Calculations on hexagonal NbMo2ReS8 [P-6m2] with revPBE (remark: doubtful: it includes the strain energy of another functional's geometry) yield a ΔEf of -0.65 eV per atom.
With SevenNet-l3i5 (machine-learned potential), we obtain for tetragonal CuIr [P4/mmm] a ΔEf of 0.28 eV per atom.
Calculations on trigonal InBNP [P3m1] with SCAN yield a ΔEf of -0.25 eV per atom.
Calculations on rhombohedral LuGa2AlO6 [R3] with MACE-MPA-0+D3(BJ) (machine-learned potential) yield a ΔEf of -2.79 eV per atom.
Calculations on tetragonal GdRe4Si2 [P42/mnm] with PBE+U yield a ΔEf of -0.44 eV per atom.
Calculations on rhombohedral SnSi4C3Ge2 [R3m] with WC yield a ΔEf of 0.36 eV per atom.
Calculations on monoclinic TiMo2NiGe8 [Pm] with DFT (PBEsol) (remark: doubtful: it includes the strain energy of another functional's geometry) yield a ΔEf of -0.21 eV per atom.
With MACE-MPA-0 (machine-learned potential), we obtain for CsPbI2Br [Pmmm] (started as P21/m) a ΔEf of -1.23 eV per atom.
With r2SCAN meta-GGA, we obtain for trigonal Co3PdMn2 [P3m1] (remark: doubtful: it includes the strain energy of another functional's geometry) a ΔEf of 0.24 eV per atom.
Calculations on Hf5ZrN6 [P2/m] with DFT (PBEsol) yield a ΔEf of -1.98 eV per atom.
With MACE-MPA-0 (machine-learned potential), we obtain for Mn3AgN [P-4m2] (remark: doubtful) a ΔEf of -0.12 eV per atom.
Experiment gives SiO2 (alpha quartz, P3121) a formation enthalpy of -910.94 kJ/mol. Calculations on fluorite-type SiO2 with SevenNet-l3i5 (machine-learned potential) yield a ΔEf of -1.53 eV per atom.